crystal  space group  method  remark  ΔE_mix vs. Pnma CaAgSb and Pnma CaAgBi [meV/atom]
orthorhombic Ca2Ag2BiSb  Pmc2_1, orthorhombic  TM  doubtful: it includes the strain energy of another functional's geometry  2.362